Calculations on In2TeS (Cm) with DFT (PBEsol) yield an energy relative to the ordered Fmmm structure of -9.634 meV per atom.